Calculations on non-crystalline aluminum hafnium tantalum oxide (Al0.78Hf0.16Ta0.06O1.64) with r²SCAN+rVV10 (remark: a learned potential made the glass) yield an optical dielectric constant of 3.27 and an εs of 11.6.
With r²SCAN+rVV10, we obtain for amorphous Ta38Nb30Zr22Y10 oxide (remark: a learned potential made the glass; this method failed its lab check; its conductivities tend to be low) an Allen–Feldman thermal conductivity κAF at T = 600 K of 0.886 W/m-K.
With r²SCAN+rVV10, we obtain for non-crystalline zinc indium zirconium oxide (In/(Zn+In+Zr) = 0.31, Zr/(Zn+In+Zr) = 0.3) (remark: a learned potential made the glass; this method failed its lab check; its conductivities tend to be low) an Allen–Feldman thermal conductivity κAF at T = 600 K of 0.984 W/m-K.
Calculations on amorphous Sn52Zn35W13 oxide with r²SCAN+rVV10 (remark: a learned potential made the glass) yield an optical dielectric constant of 4.29 and an εs of 15.9.
With r²SCAN+rVV10, we obtain for non-crystalline hafnium aluminum silicon oxide (Al/(Hf+Al+Si) = 0.34, Si/(Hf+Al+Si) = 0.27) (remark: a learned potential made the glass; this method failed its lab check; its conductivities tend to be low) an Allen–Feldman thermal conductivity κAF at T = 100 K of 0.351 W/m-K, an Allen–Feldman thermal conductivity κAF at T = 150 K of 0.504 W/m-K, an Allen–Feldman thermal conductivity κAF at T = 200 K of 0.622 W/m-K, an Allen–Feldman thermal conductivity κAF at T = 250 K of 0.710 W/m-K, an Allen–Feldman thermal conductivity κAF at T = 400 K of 0.863 W/m-K and an Allen–Feldman thermal conductivity κAF at T = 500 K of 0.915 W/m-K.
Calculations on non-crystalline Se-As-Ge-Ga (26 at.% As, 26 at.% Ge and 17 at.% Ga, balance Se) with r²SCAN with HSE06's shift (remark: a learned potential made the glass) yield an index of refraction at 1550 nm of 3.737.
With r²SCAN+rVV10, we obtain for non-crystalline niobium gallium silicon oxide (Nb0.78Ga0.15Si0.07O2.315) (remark: a learned potential made the glass) a harmonic lattice specific heat CV at 500 K of 0.591 J/(g K) and a harmonic lattice specific heat CV at 600 K of 0.614 J/(g K).
With r²SCAN+rVV10, we obtain for amorphous Si33Ge17S50 (remark: a learned potential made the glass; this method failed its lab check; its conductivities tend to be low) a harmonic Allen-Feldman heat conductivity at 300 K of 0.250 W/m-K and a 300 K thermal diffusivity of 0.185 mm²/s.